DFT results

| compound | system | method | remark | areal density of O(film)–W(electrode) contacts [per nm²] | minimum O(film)–W(electrode) interatomic distance d_min [Å] | average O–W contact length (O in the film, W in the electrode) [Å] | areal density of Zr(film)–W(electrode) contacts [per nm²] | minimum Zr(film)–W(electrode) interatomic distance d_min [Å] | average Zr–W contact length (Zr in the film, W in the electrode) [Å] |
|---|---|---|---|---|---|---|---|---|---|
| a shorted capacitor of polar (Pca21) Hf0.5Zr0.5O2 (001) between W(110) electrodes | 8 cation planes thick, ordered alloy, bcc W strained to fit the film, abrupt single-domain model, polarization counted from cubic fluorite, with Ta in place of all the outermost cations and 1/2 O added for each outermost cation at its top interface, polarized toward the top interface, at the interface that the polarization points away from | r²SCAN+rVV10 | not checked against measurements | 18.9 | 2.07 | 2.18 | 13.9 | 2.94 | 3.40 |
| shorted MIM capacitor with a monoclinic (P21/c) ZrO2(001) dielectric and W(110) electrodes | 8 cation planes thick, clamped to the polar phase's lattice, twofold axis a along the polar phase's long axis, bcc W strained to fit the film, abrupt single-domain model, at the narrower of its two interfaces | r²SCAN+rVV10 | not checked against measurements; the film reconstructed here | 15.0 | 2.02 | 2.18 | 32.5 | 2.74 | 3.39 |